DFT results

BaNbNiAs₂ [No. 119], P_As center, 1 in every 10 substituted
functional: PET-OMat-S (machine-learned potential)
substitution energy: -0.39 eV

Cd3Sn3WO12 [R3], neutral O interstitial, 38-atom cell
functional: HSE
computed largest gap near E_F: 3.287 eV
computed HOMO-LUMO gap: 3.287 eV